First-principles data

DFT-r2SCAN predicts that ZrC (zirconium(IV) carbide) in Fm-3m, #225 (under [100] uniaxial tensile stress) (remark: past the first instability in r2SCAN) has an elastic strain energy per atom under a tensile strain of 25% of 467.8 meV/atom and an elastic strain energy per atom under a tensile strain of 27.5% of 525.2 meV/atom. DFT-r2SCAN gives a periodically ordered alloy containing 1 Mg_Mo per 16 Mo lattice sites in Mo (molybdenum) in Im-3m, #229 (Mo15Mg (Pm-3m), neutral cell, [100] uniaxial tension with lateral and shear stresses relaxed) an elastic strain energy per atom under a tensile strain of 1% of 1.7 meV/atom, an elastic strain energy per atom under a tensile strain of 2.5% of 10.3 meV/atom, an elastic strain energy per atom under a tensile strain of 5% of 38.6 meV/atom, an elastic strain energy per atom under a tensile strain of 7.5% of 81.0 meV/atom, an elastic strain energy per atom under a tensile strain of 10% of 133.8 meV/atom and an elastic strain energy per atom under a tensile strain of 12.5% of 193.1 meV/atom. DFT-r2SCAN predicts that SiC (carborundum) in F-43m, #216 (under [221] uniaxial tensile stress) has an elastic strain energy per atom under a tensile strain of 1% of 1.7 meV/atom, an elastic strain energy per atom under a tensile strain of 2.5% of 10.2 meV/atom, an elastic strain energy per atom under a tensile strain of 5% of 39.1 meV/atom, an elastic strain energy per atom under a tensile strain of 7.5% of 83.8 meV/atom, an elastic strain energy per atom under a tensile strain of 10% of 141.5 meV/atom and an elastic strain energy per atom under a tensile strain of 12.5% of 209.2 meV/atom. DFT-r2SCAN gives CuAl2 in I4/mcm (C16 structure, in tension along [110], other stresses relaxed) (remark: the structure may change to another form before the highest stress; past the first instability in r2SCAN) an elastic strain energy per atom under a tensile strain of 15% of 112.9 meV/atom, an elastic strain energy per atom under a tensile strain of 17.5% of 140.7 meV/atom, an elastic strain energy per atom under a tensile strain of 20% of 168.2 meV/atom, an elastic strain energy per atom under a tensile strain of 22.5% of 196.7 meV/atom, an elastic strain energy per atom under a tensile strain of 25% of 226.2 meV/atom and an elastic strain energy per atom under a tensile strain of 26.2% of 240.9 meV/atom. DFT-r2SCAN gives IrO2 in P42/mnm (rutile-type structure, in shear on (010) along [001], other stresses relaxed) (remark: run without spin, though a magnetic state lies lower at the highest stress) an energy increase ΔE relative to the unsheared crystal at 21% shear strain of 172.9 meV/atom, an energy increase ΔE relative to the unsheared crystal at 24.5% shear strain of 235.2 meV/atom, an energy increase ΔE relative to the unsheared crystal at 28% shear strain of 306.3 meV/atom, an energy increase ΔE relative to the unsheared crystal at 31.5% shear strain of 384.9 meV/atom, an energy increase ΔE relative to the unsheared crystal at 35% shear strain of 471.5 meV/atom and an energy increase ΔE relative to the unsheared crystal at 38.5% shear strain of 564.7 meV/atom. DFT-r2SCAN gives RuSi (ruthenium monosilicide) in Pm-3m, #221 (uniaxial strain ⊥ (110), zero transverse strain) (remark: past the first instability in r2SCAN) an elastic strain energy per atom under a tensile strain of 9% of 104.8 meV/atom, an elastic strain energy per atom under a tensile strain of 12% of 173.2 meV/atom, an elastic strain energy per atom under a tensile strain of 15% of 250.6 meV/atom, an elastic strain energy per atom under a tensile strain of 18% of 332.9 meV/atom, an elastic strain energy per atom under a tensile strain of 21% of 417.4 meV/atom and an elastic strain energy per atom under a tensile strain of 24% of 502.1 meV/atom. DFT-r2SCAN gives W in Pm-3n (A15 structure, in shear on (001) along [110], other stresses relaxed) an energy increase ΔE relative to the unsheared crystal at 1.4% shear strain of 1.1 meV/atom, an energy increase ΔE relative to the unsheared crystal at 3.5% shear strain of 6.6 meV/atom, an energy increase ΔE relative to the unsheared crystal at 7% shear strain of 26.3 meV/atom, an energy increase ΔE relative to the unsheared crystal at 10.5% shear strain of 58.7 meV/atom, an energy increase ΔE relative to the unsheared crystal at 14% shear strain of 103.3 meV/atom and an energy increase ΔE relative to the unsheared crystal at 17.5% shear strain of 159.5 meV/atom. DFT-r2SCAN gives a periodically ordered alloy containing 1 Bi_As per 8 As lattice sites in GaAs (gallium monoarsenide) in F-43m, #216 (cell formula Ga8As7Bi, SG F-43m, charge 0, shear plane (111), shear direction [11-2], other σij = 0) an energy increase ΔE relative to the unsheared crystal at 21% shear strain of 91.4 meV/atom, an energy increase ΔE relative to the unsheared crystal at 24.5% shear strain of 117.9 meV/atom, an energy increase ΔE relative to the unsheared crystal at 28% shear strain of 145.6 meV/atom, an energy increase ΔE relative to the unsheared crystal at 31.5% shear strain of 173.5 meV/atom, an energy increase ΔE relative to the unsheared crystal at 35% shear strain of 200.8 meV/atom and an energy increase ΔE relative to the unsheared crystal at 38.5% shear strain of 227.8 meV/atom. DFT-r2SCAN gives Al3Sc (scandium trialuminide) in Pm-3m, #221 (L1_2 structure, uniaxial strain normal to (110), lateral lattice fixed) an elastic strain energy per atom under a tensile strain of 1.2% of 1.5 meV/atom, an elastic strain energy per atom under a tensile strain of 3% of 9.1 meV/atom, an elastic strain energy per atom under a tensile strain of 6% of 32.6 meV/atom, an elastic strain energy per atom under a tensile strain of 9% of 65.1 meV/atom, an elastic strain energy per atom under a tensile strain of 12% of 101.9 meV/atom and an elastic strain energy per atom under a tensile strain of 15% of 142.2 meV/atom. DFT-r2SCAN gives CoAl in Pm-3m (in biaxial tension in (111), equal strains in the plane, free along its normal) (remark: run without spin, though a magnetic state lies lower at the highest stress) an E_strain at 12% biaxial strain of 353.8 meV/atom, an E_strain at 14% biaxial strain of 458.0 meV/atom, an E_strain at 16% biaxial strain of 568.8 meV/atom, an E_strain at 18% biaxial strain of 684.1 meV/atom, an E_strain at 20% biaxial strain of 802.2 meV/atom and an E_strain at 22% biaxial strain of 921.8 meV/atom. DFT-r2SCAN predicts that a periodically ordered alloy containing 1 Sb_P per 8 P lattice sites in InP (indium monophosphide) in F-43m, #216 (cell formula In8P7Sb, SG F-43m, charge 0, shear plane (111), shear direction [11-2], other σij = 0) has an energy increase ΔE relative to the unsheared crystal at 21% shear strain of 73.5 meV/atom, an energy increase ΔE relative to the unsheared crystal at 24.5% shear strain of 95.6 meV/atom, an energy increase ΔE relative to the unsheared crystal at 28% shear strain of 119.2 meV/atom, an energy increase ΔE relative to the unsheared crystal at 29.8% shear strain of 131.3 meV/atom, an energy increase ΔE relative to the unsheared crystal at 31.5% shear strain of 143.4 meV/atom and an energy increase ΔE relative to the unsheared crystal at 33.2% shear strain of 155.3 meV/atom. DFT-r2SCAN predicts that NbN (niobium(III) nitride) in Fm-3m, #225 (compressive loading in the [100] direction, uniaxial stress state) (remark: in r2SCAN the structure is unstable, or nearly so, even before it's strained) has an E_strain at 0.8% compressive strain of 1.5 meV/atom, an E_strain at 2% compressive strain of 9.4 meV/atom, an E_strain at 4% compressive strain of 39.6 meV/atom, an E_strain at 6% compressive strain of 97.0 meV/atom, an E_strain at 8% compressive strain of 187.8 meV/atom and an E_strain at 10% compressive strain of 319.4 meV/atom.